Simulation summary

DFT-r2SCAN run on Cl at the Ir/α-Al₂O₃ coincidence phase boundary, (111) plane of Ir against the Al-terminated (0001) plane of α-Al₂O₃, areal solute density 1/0.77 nm⁻², commensurate 3:1 surface cells, θ = 30°, ε(Al₂O₃) = -1.1%, -1.1% (remark: this method missed its lab check; an idealized interface, with no sites tried inside the Al2O3; the cell's two interfaces act on each other across the thin layer) finished: change in ideal work of separation per segregant atom, Rice-Wang thermodynamic model, segregant on the Ir fracture surface (negative if embrittling) = -4.09 eV, areal change in interface separation energy caused by the solute, solute left on the Ir surface = -0.85 J/m2
DFT-PBEsol run on W substitution for Cu at the (101)[010] symmetric tilt GB in CuAl₂ (θ phase), solute coverage of one atom per 0.92 nm² (remark: not checked against measurements; a lower structure of the clean boundary exists) finished: ΔW_sep per solute atom (Rice-Wang), solute at the most stable site of either fracture surface, negative for embrittlement = 0.04 eV
RPBE run on bcc Mo Σ3 (111)[1-10] symmetric tilt grain boundary containing W solute, solute coverage of one atom per 0.69 nm² (remark: only its sign in r2SCAN was checked against measurements) finished: ΔW_sep per solute atom (Rice-Wang), solute at the most stable site of either fracture surface, negative for embrittlement = 0.04 eV
DFT-r2SCAN run on H at the coincidence interface of Ir(111) with bcc Ta(110), one solute atom per 0.77 nm², with Ta strained 0.8% and -1.3% to fit a 6:5 surface-cell match at 19.5° rotation (remark: this method missed its lab check; an idealized interface, with no sites tried inside the Ta; the conductor would break within itself first) finished: change in ideal work of separation per segregant atom, Rice-Wang thermodynamic model, segregant on the Ta fracture surface (negative if embrittling) = -0.81 eV, areal change in interface separation energy caused by the solute, solute left on the Ta surface = -0.17 J/m2